crystal; symmetry; system; method; remark; result
tetragonal ordered In0.4Al0.6As; I-4m2; pressure: 4 GPa; PET-MAD-S 1.6 (machine-learned potential); -; atomic volume 23.6 Å3/atom
tetragonal Al2CS; P-4m2; -; mBEEF; -; hole eff. mass (directional harmonic avg.) 0.505 m_0
rhombohedral KClF6; R-3; +0.75% strain applied along the [11-20] axis; LDA; -; "ΔE vs. the undeformed cell 0.101 meV per atom; uniaxial stress (+ tensile, − compressive) 0.319 GPa"
tetragonal Rb2CaCl2I2; I4/mmm; -; LDA; -; "hole eff. mass (directional harmonic avg.) 1.200 m_0; Voigt–Reuss–Hill shear modulus 9.54 GPa; isotropic Young's modulus in the Voigt–Reuss–Hill (VRH) scheme 24.89 GPa; elastic modulus C11 51.88 GPa; elastic modulus C12 11.66 GPa"
1T-VS2; P-3m1; under +2.25% shear between [11-20] and [0001]; r²SCAN+D3(BJ); -; "near-Fermi-level density of states (DOS, window half-width ≈ 0.2 eV) 0.328 states/eV per atom; avg. Fermi velocity vF 1.521 10⁵ m/s; spin polarisation of the electronic states near the Fermi level 68.01 %; maximum site-projected spin moment 1.089 Bohr magnetons; ΔE vs. the undeformed cell 0.535 meV per atom; shearing stress (τ) 0.440 GPa"
hexagonal Hf2GaN; P6_3/mmc; +1% strain applied along the [1-100] axis; r²SCAN; without LO-TO splitting; highest-frequency Γ mode without LO–TO splitting 535 cm⁻¹
half-Heusler TiPtGe; -; +0.75% strain applied along the [110] axis; mBEEF; -; atomic volume 17.3 Å3/atom
Sr2La2NaLiS2Se4; Amm2; -; GGA-PBEsol; -; formation energy -1.79 eV per atom
BiSbO3; Pna21; -; TASK; -; electron effective mass m* 0.55 m_0
β-HfMo2O8; C2/c; -1% biaxial strain in the (001) plane; r²SCAN; -; "frequency of the lowest Γ-point optical mode (negative values denote imaginary frequencies) 66.45 cm⁻¹; ε∞ (isotropic average) 4.503; direction-averaged n(0) 2.122"
In4GaSb5; Imm2; -; PET-OMAD-S+D3(BJ) (machine-learned potential); -; "Voigt–Reuss–Hill shear modulus 21.14 GPa; isotropic Young's modulus in the Voigt–Reuss–Hill (VRH) scheme 55.26 GPa; Hill-averaged Poisson ratio 0.307; HV (empirical estimate) 3.192 GPa; polycrystalline longitudinal sound velocity 3.591 km s⁻¹; polycrystalline shear wave velocity 1.895 km s⁻¹"
monoclinic HSbS2; C2/m; (010) in-plane biaxial strain of +1.6%; PBEsol+D3(BJ); -; theoretical band gap 0.88 eV
Ti2AgAl3; Cmmm; -; PET-OMat-S (machine-learned potential); -; B0 104 GPa
Ba2LaRuO6; R-3; +0.75% biaxial strain in the (0001) plane; GGA-PBEsol; "not the ground state; without LO-TO splitting"; highest-frequency Γ mode without LO–TO splitting 721 cm⁻¹
rhombohedral CrAlH6; R-3; -; HSE; -; frequency of the lowest Γ-point optical mode (negative values denote imaginary frequencies) 282.5 cm⁻¹
YAu2Ga3; P6/mmm; on the lattice of YRh2Ga3; MS2; -; near-Fermi-level density of states (DOS, window half-width ≈ 0.2 eV) 0.265 states/eV per atom